dimer-reconstructed Si(100)-(2×1) surface with each dimer atom capped by one H, etch step (*Si)2(*SiH)SiF + HF(g) → (*Si)2SiF2 + *SiH2 (HF breaking the Si-Si dimer bond), 1.18 nm² cell | r2SCAN+rVV10 | interatomic Si-F distance in the activated complex (bond made by the reaction): 2.02 angstrom | interatomic Si-H distance in the activated complex (bond made by the reaction): 2.02 angstrom | fluorine-hydrogen distance in the transition-state geometry, for the bond that breaks: 1.02 angstrom | r‡(Si-Si), bond cleaved in the reaction: 2.92 angstrom | lower bound on the imaginary-mode wavenumber of the transition state: 354 1/cm
α-cristobalite SiO2(101) slab terminated by 4.9 single Si–OH groups per nm² of surface, etch step (*O)3SiF + HF(g) + iPrOH(g) → (*O)2SiF2 + *OH + CH3(CH(CH3)(OH))(g) (HF breaking the Si-O back bond, with iPrOH as the proton's relay), 1.63 nm² cell | r2SCAN+rVV10 | Si-F distance at the transition state (a bond that the reaction forms): 1.73 Å | O-H distance at the transition state (a bond that the reaction forms, shorter of two): 0.99 Å | O-H distance at the transition state (a bond that the reaction forms, longer of two): 1.65 Å | fluorine–hydrogen separation in the transition state for the bond that breaks: 1.66 angstrom | oxygen–hydrogen separation in the transition state for the bond that breaks: 1.03 angstrom | silicon–oxygen separation in the transition state for the bond that breaks: 1.79 angstrom